Computed values

At the DFT (r2SCAN) level, dilute-limit Rh incorporation in D03 Fe3Co (remark: it replaces Fe) shows a dissolution enthalpy under solute-saturated conditions of 0.06 eV, a solute-induced volume change of 4.6 Å³ per solute atom and a magnetic moment m of the solute of 0.9 μB.

According to DFT (r2SCAN), a dilute S solute in Ti2GeSi3 (space group C2221) (remark: it replaces Ge) has a dissolution enthalpy under solute-saturated conditions of 1.26 eV and a solute-induced volume change of -3.0 Å³ per solute atom.

According to DFT (r2SCAN), a dilute O dopant on a N site in hexagonal Ta5N6 (space group P63/mcm, hexagonal) has a dissolution enthalpy under solute-saturated conditions of 1.54 eV and a solute-induced volume change of 1.5 Å³ per solute atom.

At the DFT (r2SCAN) level, a dilute Ru solute in Cu3Al (space group Pmmn) (remark: it replaces Cu) shows a dissolution enthalpy under solute-saturated conditions of 1.01 eV and a solute-induced volume change of 2.8 Å³ per solute atom.